DFT results

When Hf2N2Se [P63/mmc] (-1.6% biaxial strain in the (0001) plane) is calculated with r2SCAN, the strain normal to the (0001) plane is 1.133 %.
When Au9CoAg2 [C2/m, #12] is calculated with PBEsol, the mean distance from the Co site to its 12 nearest neighbours is 2.827 Å.
We ran LDA on tellurium (Te) [Pm-3m, #221] (under 1.5 GPa) and found that its density of states within about 0.2 eV of the Fermi level is 0.553 states/eV per atom and its mean Fermi velocity is 16.13 10⁵ m/s.
We ran SevenNet-l3i5 (machine-learned potential) on SnCd3STe3 [P3m1] and found that its volume is 35.5 Å³/atom.